First-principles data

Calculations on tetragonal CoY2LaSr (space group P4/mmm, No. 123) with r2SCAN meta-GGA yield a Co 3d orbital occupancy per atom of 7.9 and a band center ε_3d − E_F of occupied Co states of -1.94 eV.

With r2SCAN meta-GGA, we obtain for orthorhombic CuAcCe2N4 (space group Cmcm, No. 63) an Ac 6d orbital occupancy per atom of 1.4, a centre of gravity of the occupied Ac 6d states with respect to the top of the valence band of -2.15 eV, an Ac 5f orbital occupancy per atom of 0.4, a centre of gravity of the occupied Ac 5f states with respect to the top of the valence band of -1.89 eV, a N 2p orbital occupancy per atom of 3.9 and a centre of gravity of the occupied N 2p states with respect to the top of the valence band of -1.91 eV.

Calculations on Lu3SbO7 (space group P-1) with r2SCAN meta-GGA yield a Sb 5p orbital occupancy per atom of 1.1, a centre of gravity of the occupied Sb 5p states with respect to the top of the valence band of -4.91 eV, an O 2p orbital occupancy per atom of 5.0 and a centre of gravity of the occupied O 2p states with respect to the top of the valence band of -2.43 eV.

Calculations on NbPd6In (space group P4/mmm) with r2SCAN meta-GGA yield a Nb 4d orbital occupancy per atom of 3.9, a band center ε_4d − E_F of occupied Nb states of -3.60 eV, a Pd 4d orbital occupancy per atom of 9.3, a band center ε_4d − E_F of occupied Pd states of -3.41 eV, an In 5s orbital occupancy per atom of 1.2 and a band center ε_5s − E_F of occupied In states of -6.14 eV.

Calculations on rhombohedral FePb4Sb3O13 (space group R3m, No. 160) with r²SCAN+U yield a Sb 5s orbital occupancy per atom of 0.7, a centre of gravity of the occupied Sb 5s states with respect to the top of the valence band of -8.46 eV, a Sb 5p orbital occupancy per atom of 1.1, a centre of gravity of the occupied Sb 5p states with respect to the top of the valence band of -5.08 eV, an O 2p orbital occupancy per atom of 5.0 and a centre of gravity of the occupied O 2p states with respect to the top of the valence band of -2.70 eV.

Calculations on monoclinic Np3ScNa4N8 (space group C2/m, No. 12) with r2SCAN meta-GGA yield a Sc 3d orbital occupancy per atom of 1.3, a band center ε_3d − E_F of occupied Sc states of -3.03 eV, a Np 6d orbital occupancy per atom of 1.8, a band center ε_6d − E_F of occupied Np states of -3.90 eV, a Np 5f orbital occupancy per atom of 3.7 and a band center ε_5f − E_F of occupied Np states of -2.03 eV.

With r2SCAN meta-GGA, we obtain for Ti2MnGa2 (space group P4/mbm) a Ga 4p orbital occupancy per atom of 2.6 and a band center ε_4p − E_F of occupied Ga states of -2.76 eV.

With r2SCAN meta-GGA, we obtain for tetragonal Fe3Tm2Si5 (space group P4/mnc, No. 128) a Tm 5d orbital occupancy per atom of 2.5, a band center ε_5d − E_F of occupied Tm states of -3.29 eV, a Fe 3d orbital occupancy per atom of 7.1, a band center ε_3d − E_F of occupied Fe states of -1.94 eV, a Si 3p orbital occupancy per atom of 2.8 and a band center ε_3p − E_F of occupied Si states of -4.16 eV.